Computed values

compound, symmetry, system, theory, remark, result
CuAu-I ordered In0.5Ga0.5As, P-4m2, "V(In)–H(i) center, ordered alloy, lowest-energy configuration for each charge state", HSE06 hybrid DFT, not checked against measurements, "P_min (q = -1, E_F at VBM), lowest principal value of the elastic dipole tensor P_ij (P > 0 for expansion) -13.1 eV; intermediate principal value of the force dipole tensor (elastic dipole, positive for dilation of the crystal) in the -1 charge state, E_F at the valence band top -6.9 eV; P_max(q = -1, E_F = E_VBM), largest eigenvalue of the elastic dipole tensor (positive = expansion) -1.6 eV"
4H-SiC, P6_3mc, "As(Si)–V(Si) center, at the lowest point of the migration energy curve", DD-r2SCAN, a rival form or path lies close; the supercell may bias an open shell's anisotropy; not checked against measurements, "P_min (q = -2, E_F at VBM), lowest principal value of the elastic dipole tensor P_ij (P > 0 for expansion) 3.1 eV; intermediate principal value of the force dipole tensor (elastic dipole, positive for dilation of the crystal) in the -2 charge state, E_F at the valence band top 7.5 eV; P_max(q = -2, E_F = E_VBM), largest eigenvalue of the elastic dipole tensor (positive = expansion) 14.7 eV"
ordered Hf0.5Zr0.5O2, Pc, "N(O) defect, ordered alloy, lowest-energy configuration for each charge state", r2SCAN meta-GGA, not checked against measurements, "P_min (q = -1, E_F at VBM), lowest principal value of the elastic dipole tensor P_ij (P > 0 for expansion) 0.3 eV; intermediate principal value of the force dipole tensor (elastic dipole, positive for dilation of the crystal) in the -1 charge state, E_F at the valence band top 5.2 eV; P_max(q = -1, E_F = E_VBM), largest eigenvalue of the elastic dipole tensor (positive = expansion) 5.9 eV"
monoclinic HfO2, P21/c, "F on O's site next to a vacancy of O, in its lowest form at each charge", DD-r2SCAN, the pair may not be bound; not checked against measurements, "P_min (q = +3, E_F at VBM), lowest principal value of the elastic dipole tensor P_ij (P > 0 for expansion) -6.4 eV; intermediate principal value of the force dipole tensor (elastic dipole, positive for dilation of the crystal) in the +3 charge state, E_F at the valence band top 4.6 eV; P_max(q = +3, E_F = E_VBM), largest eigenvalue of the elastic dipole tensor (positive = expansion) 7.7 eV"
beta-Ga2O3, C2/m, "Pt on Ga's site, in its lowest form at each charge", r2SCAN meta-GGA, not checked against measurements, "P_min (q = -1, E_F at VBM), lowest principal value of the elastic dipole tensor P_ij (P > 0 for expansion) 6.6 eV; intermediate principal value of the force dipole tensor (elastic dipole, positive for dilation of the crystal) in the -1 charge state, E_F at the valence band top 9.6 eV; P_max(q = -1, E_F = E_VBM), largest eigenvalue of the elastic dipole tensor (positive = expansion) 17.9 eV"
c-Si, -, "C(Si)–H(i) center, charge-state-specific ground-state geometry", HSE06 hybrid DFT, -, "P_min (q = -1, E_F at VBM), lowest principal value of the elastic dipole tensor P_ij (P > 0 for expansion) -14.3 eV; intermediate principal value of the force dipole tensor (elastic dipole, positive for dilation of the crystal) in the -1 charge state, E_F at the valence band top -14.3 eV; P_max(q = -1, E_F = E_VBM), largest eigenvalue of the elastic dipole tensor (positive = expansion) 6.4 eV"
wurtzite AlN, -, "Na(Al) defect, charge-state-specific ground-state geometry", DD-r2SCAN, not checked against measurements, "P_min (q = -1, E_F at VBM), lowest principal value of the elastic dipole tensor P_ij (P > 0 for expansion) 6.0 eV; intermediate principal value of the force dipole tensor (elastic dipole, positive for dilation of the crystal) in the -1 charge state, E_F at the valence band top 16.7 eV; P_max(q = -1, E_F = E_VBM), largest eigenvalue of the elastic dipole tensor (positive = expansion) 18.7 eV"
InGaZnO4, P2/m, "Li on Zn's site next to W on In's site, with its cations ordered, in its lowest form at each charge", DD-r2SCAN, the supercell may bias an open shell's anisotropy; not checked against measurements, "lowest principal value of the force dipole tensor at defect charge q = 0 (positive when it dilates the crystal) -7.0 eV; intermediate principal elastic dipole component, charge 0 (sign convention: positive = expansive) -5.8 eV; largest principal value of the elastic dipole tensor in charge state 0 (positive for lattice expansion) -4.1 eV"
ZB GaAs, -, "N(As)–V(As) center, charge-state-specific ground-state geometry", DD-r2SCAN, -, "P_min (q = -1, E_F at VBM), lowest principal value of the elastic dipole tensor P_ij (P > 0 for expansion) -30.2 eV; intermediate principal value of the force dipole tensor (elastic dipole, positive for dilation of the crystal) in the -1 charge state, E_F at the valence band top -28.5 eV; P_max(q = -1, E_F = E_VBM), largest eigenvalue of the elastic dipole tensor (positive = expansion) -13.9 eV"
alpha-Al2O3, -, "Au(Al) defect, charge-state-specific ground-state geometry", r2SCAN meta-GGA, not checked against measurements, "P_min (q = -2, E_F at VBM), lowest principal value of the elastic dipole tensor P_ij (P > 0 for expansion) 10.6 eV; intermediate principal value of the force dipole tensor (elastic dipole, positive for dilation of the crystal) in the -2 charge state, E_F at the valence band top 35.4 eV; P_max(q = -2, E_F = E_VBM), largest eigenvalue of the elastic dipole tensor (positive = expansion) 35.4 eV"
beta-Si3N4, -, "Sb(Si) defect, charge-state-specific ground-state geometry", DD-r2SCAN, not checked against measurements, "P_min (q = +1, E_F at VBM), lowest principal value of the elastic dipole tensor P_ij (P > 0 for expansion) 14.8 eV; intermediate principal value of the force dipole tensor (elastic dipole, positive for dilation of the crystal) in the +1 charge state, E_F at the valence band top 16.5 eV; P_max(q = +1, E_F = E_VBM), largest eigenvalue of the elastic dipole tensor (positive = expansion) 16.7 eV"
monoclinic ZrO2, P21/c, "W on Zr's site, in its lowest form at each charge", r2SCAN meta-GGA, not checked against measurements, "P_min (q = +2, E_F at VBM), lowest principal value of the elastic dipole tensor P_ij (P > 0 for expansion) -12.8 eV; intermediate principal value of the force dipole tensor (elastic dipole, positive for dilation of the crystal) in the +2 charge state, E_F at the valence band top -5.6 eV; P_max(q = +2, E_F = E_VBM), largest eigenvalue of the elastic dipole tensor (positive = expansion) -2.4 eV"